DFT results

1. Hg₄Cd₄Te₇Se in P3m1, trigonal: PBE (remark: doubtful: it includes the strain energy of another functional's geometry) enthalpy of mixing ΔH_mix from the P3m1 end members CdHgTe₂ and CdHgSe₂ 1.696 meV/atom